| Compound | Space group | System | Theory | Remark | Principal ²⁹Si hyperfine value (smallest in size) [MHz] | Principal ²⁹Si hyperfine value (middle in size) [MHz] | Principal ²⁹Si hyperfine value (largest in size) [MHz] |
|---|---|---|---|---|---|---|---|
| 4H-silicon carbide | - | rhodium-on-silicon substitution, 4H polytype, charge -1, spin 1, on the hexagonal site of Si, about Cs symmetry, nucleus: Si with 4 C at 1.85 to 1.89 Å, 3.08 Å from the atom with the most spin, mean of 2 alike | HSE06 hybrid DFT | the ground state is unsure; the isotropic part lacks core polarization | -7.89 | -8.21 | -9.39 |
| diamond cubic Si | Fd-3m | Ga on Si's site next to interstitial Cr, charge +1, spin 2, about Cs symmetry, nucleus: Si with 3 Si at 2.34 to 2.39 Å, 1 Ga at 2.45 Å and 1 Cr at 2.76 Å, 2.76 Å from the atom with the most spin | HSE06 hybrid DFT | the isotropic part lacks core polarization | -1.80 | -1.94 | -8.07 |